intermetallic BaSrAgBi(110) slab (No. 216), 8.6-Å-thick slab; HSE; valence band maximum below the vacuum level: 2.97 eV
NbW4CrN6 (niobium tungsten chromium nitride) (No. 187); r²SCAN (remark: not the ground state); density of states within about 0.4 eV of the Fermi energy: 0.448 states/eV per atom; near-EF spin polarization: 4.00 %; maximum local spin moment: 3.023 Bohr magnetons